compound  space group  case  method  remark  result
m-zirconia  -  C at the O position (CO), 4-coordinate O site, mean O–Zr bond length 2.21 Å, spin-only moments 1 μB (charge -1) and 0 μB (charge -2)  HSE06  one charge is never the lowest (negative U); such values missed their lab check  reorganization energy in charge state -1, from the optimized geometry of charge state -2 0.92 eV; mean number of phonons emitted (Huang–Rhys factor) on relaxing in charge state -1 from the charge -2 geometry 20; effective vibrational energy ħΩ of the charge -1 state along the -1/-2 configuration coordinate 39 meV; reorganization energy in charge state -2, from the optimized geometry of charge state -1 0.94 eV; mean number of phonons emitted (Huang–Rhys factor) on relaxing in charge state -2 from the charge -1 geometry 20; effective vibrational energy ħΩ of the charge -2 state along the -1/-2 configuration coordinate 40 meV
beta-silicon nitride  -  defect pair of P at the Si position and a N vacancy defect (PSi–VN), 3-coordinate N site, mean N–Si bond length 1.74 Å, spin-only moments 0 μB (charge +2) and 1 μB (charge +1)  HSE06  one charge is never the lowest (negative U); such values missed their lab check  reorganization energy in charge state +2, from the optimized geometry of charge state +1 1.93 eV; reorganization energy in charge state +1, from the optimized geometry of charge state +2 1.00 eV
alpha-Al2O3  R-3c  C on Al's site, net spin 1 μB at charge -2 and 2 μB at charge -3  DD-r2SCAN  one charge is never the lowest (negative U); the spin is unsure; such values missed their lab check  reorganization energy in charge state -2, from the optimized geometry of charge state -3 1.64 eV; mean number of phonons emitted (Huang–Rhys factor) on relaxing in charge state -2 from the charge -3 geometry 28; effective vibrational energy ħΩ of the charge -2 state along the -2/-3 configuration coordinate 52 meV; reorganization energy in charge state -3, from the optimized geometry of charge state -2 2.03 eV; mean number of phonons emitted (Huang–Rhys factor) on relaxing in charge state -3 from the charge -2 geometry 26; effective vibrational energy ħΩ of the charge -3 state along the -2/-3 configuration coordinate 74 meV
4H-silicon carbide  -  defect pair of B at the C position and Mg at the Si position (BC–MgSi), cubic-like C and Si lattice sites, q = -1: m_tot = 0 μ_B, q = -2: m_tot = 1 μ_B, metastable geometry used for q = -1  DD-r2SCAN  such values missed their lab check  reorganization energy in charge state -1, from the optimized geometry of charge state -2 0.40 eV; mean number of phonons emitted (Huang–Rhys factor) on relaxing in charge state -1 from the charge -2 geometry 5.7; effective vibrational energy ħΩ of the charge -1 state along the -1/-2 configuration coordinate 63 meV; reorganization energy in charge state -2, from the optimized geometry of charge state -1 0.44 eV; mean number of phonons emitted (Huang–Rhys factor) on relaxing in charge state -2 from the charge -1 geometry 5.9; effective vibrational energy ħΩ of the charge -2 state along the -1/-2 configuration coordinate 69 meV
aluminum nitride (AlN)  -  Al antisite on the N site (AlN), net spin moment: 1 μB for charge +3, 0 μB for charge +2, metastable defect configuration for charge +2  HSE06  one charge is never the lowest (negative U); such values missed their lab check  reorganization energy in charge state +3, from the optimized geometry of charge state +2 0.83 eV; mean number of phonons emitted (Huang–Rhys factor) on relaxing in charge state +3 from the charge +2 geometry 17; effective vibrational energy ħΩ of the charge +3 state along the +3/+2 configuration coordinate 42 meV; reorganization energy in charge state +2, from the optimized geometry of charge state +3 0.85 eV; mean number of phonons emitted (Huang–Rhys factor) on relaxing in charge state +2 from the charge +3 geometry 17; effective vibrational energy ħΩ of the charge +2 state along the +3/+2 configuration coordinate 43 meV
gallium arsenide (GaAs)  -  defect pair of Zn at the Ga position and an As vacancy defect (ZnGa–VAs), net spin moment: 0 μB for charge 0, 1 μB for charge -1, metastable defect configuration for charge 0  DD-r2SCAN  one charge is never the lowest (negative U); such values missed their lab check  reorganization energy in charge state 0, from the optimized geometry of charge state -1 0.39 eV; mean number of phonons emitted (Huang–Rhys factor) on relaxing in charge state 0 from the charge -1 geometry 32; effective vibrational energy ħΩ of the charge 0 state along the 0/-1 configuration coordinate 12 meV; reorganization energy in charge state -1, from the optimized geometry of charge state 0 0.50 eV; mean number of phonons emitted (Huang–Rhys factor) on relaxing in charge state -1 from the charge 0 geometry 39; effective vibrational energy ħΩ of the charge -1 state along the 0/-1 configuration coordinate 13 meV
gallium nitride (GaN)  -  defect pair of Si at the Ga position and a Ga vacancy defect (SiGa–VGa), spin magnetic moments of 2 and 1 μB in charge states 0 and -1, respectively  r2SCAN  the spin is unsure; such values missed their lab check  reorganization energy in charge state 0, from the optimized geometry of charge state -1 0.36 eV; mean number of phonons emitted (Huang–Rhys factor) on relaxing in charge state 0 from the charge -1 geometry 8.3; effective vibrational energy ħΩ of the charge 0 state along the 0/-1 configuration coordinate 32 meV; reorganization energy in charge state -1, from the optimized geometry of charge state 0 0.35 eV; mean number of phonons emitted (Huang–Rhys factor) on relaxing in charge state -1 from the charge 0 geometry 7.3; effective vibrational energy ħΩ of the charge -1 state along the 0/-1 configuration coordinate 36 meV